DFT results

According to HISS, Au on Zr's site in monoclinic ZrO2 [P21/c] (net spin 1 μB at charge -2 and 0 μB at charge -3, in a metastable form at charge -3) (remark: such values missed their lab check) has a relaxation energy in charge state -2, from the equilibrium geometry of charge state -3 of 1.60 eV, a Huang–Rhys factor in charge state -2, starting from the geometry of charge state -3 of 56, a ħω_eff, charge state q = -2, along the -2/-3 configuration coordinate of 25 meV, a relaxation energy in charge state -3, from the equilibrium geometry of charge state -2 of 1.44 eV, a Huang–Rhys factor in charge state -3, starting from the geometry of charge state -2 of 54 and a ħω_eff, charge state q = -3, along the -2/-3 configuration coordinate of 23 meV.